Simulation summary

formula, case, method, remark, backward barrier [eV]
As3≡Ga• dangling bond near the Al2O3/In0.5Ga0.5As(110) interface, "1.2 Å into the In0.5Ga0.5As from interface 1, the upper (110) face of In0.5Ga0.5As against Al2O3, total charge +1, reaction: Ga-H → bare Ga + H in a nearby bond", HSE, one path at one site in one model; the bonds that change differ from those named; not checked against measurements, 0.29